Q: What does DFT (r2SCAN) give for the (010) surface of La3IrSn in Pnma?
A: The surface formation energy is 0.78 J m⁻².

Q: What does HSEsol give for Pb2TeBr2 in C2/m?
A: The calculated band gap is 1.87 eV.

Q: What does Boltzmann equation in PET-MAD, on a structure that the potential relaxed and DFT didn't give for Li4Ca3Si2N6 in C2/m (temperature: 300)?
A: The MLIP-BTE ⟨κ_lat⟩ at room temperature is 4.01 W/(m K), the lattice thermal conductivity (LTC) along the highest-LTC direction, MLFF-based BTE, 300 K is 4.54 W/(m K), the lowest principal lattice thermal conductivity (LTC) at room temperature from a phonon BTE calculation with a machine learning potential (MLP) is 3.48 W/(m K), the max-to-min anisotropy ratio of the phonon thermal conductivity at room temperature from BTE calculations with a machine-learned force field is 1.30, the direction-averaged LTC in the isotopically pure limit at room temperature (MLP-based phonon BTE) is 4.07 W/(m K) and the phonon ⟨Γ/ω⟩ at room temperature (MLIP, BTE) is 2.30 %.

Q: What does DFT (r2SCAN) give for Sc2SiTe in R-3m?
A: The formation enthalpy is -1.07 eV atom⁻¹.

Task: estimate the r2SCAN+rVV10 result for KAg2AsO4 in I-42m.
Answer: mass per unit volume 5.47 g cm⁻³, energy relative to competing phases -15 meV atom⁻¹ and cohesive energy per atom 3.89 eV atom⁻¹

Q: What does DFT (r2SCAN) give for M'-YTaO4 in P2/c?
A: The mass per unit volume is 7.52 g cm⁻³, the energy relative to competing phases is -65 meV atom⁻¹ and the cohesive energy per atom is 7.44 eV atom⁻¹.
Experiment gives YTaO4 (M' monoclinic, P2/c) a density of 7.55 g/cm³ (lightly doped phosphor).

Q: What does DFT (r2SCAN) give for Ni3Sn-type La3Al in P63/mmc?
A: The cell volume per atom is 30.9 Å3/atom.

Q: What does strained cells' stresses (r2SCAN) give for Cu2ZnSiSe3S in P1 (temperature: 900, bands: hse06, carriers: holes, doping: 19)?
A: The AMSET input longitudinal modulus is 119 GPa.

Q: What does DFT (r2SCAN) give for DyCdGa in P-62m?
A: The formation enthalpy is -0.61 eV atom⁻¹.

Task: estimate the a photodiode's simulation (drift-diffusion, with HSE06's gap and carriers and r2SCAN's spectrum) result for zinc-blende GeSi in F-43m (remark: for evenly absorbed light, since the calculation absorbs none).
Answer: bandwidth (BW) as a photodiode 125.95 GHz and saturation photocurrent density 56357.3 A/cm²

Q: What does DFT (r2SCAN) give for the (110) face of Ta2Mo in I4/mmm?
A: The vacuum work function is 4.72 eV.

Q: What does DFT (r2SCAN) give for Ni3InSn2 in P6/mmm?
A: The root-mean-square Fermi speed ⟨v_F²⟩^(1/2) is 6.32 10⁵ m/s, the intraband plasma frequency for a-axis polarisation is 3.07 eV, the plasma frequency ωp along b is 3.07 eV and the plasma frequency ωp along c is 6.38 eV.

Task: estimate the DFT (r2SCAN) result for TiB in Cmcm.
Answer: elastic shear modulus 202 GPa and Young's modulus E 462 GPa
In experiments on TiB (Pnma), the Young's modulus is 467 GPa (whisker).

Task: estimate the r2SCAN, from the Fermi surface result for BaCuP in P63/mmc.
Answer: average Drude plasma frequency 1.43 eV

Q: What does r2SCAN+U give for chromium potassium sulfate in C2/m?
A: The mass per unit volume is 2.91 g cm⁻³ and the energy relative to competing phases is -38 meV atom⁻¹.

Task: estimate the hybrid DFT (HSE06) result for Hg2ZnTe3 in Imm2 (temperature: 300).
Answer: lattice thermal conductivity along the c axis at room temperature (BTE, HSE06) 1.36 W/(m K)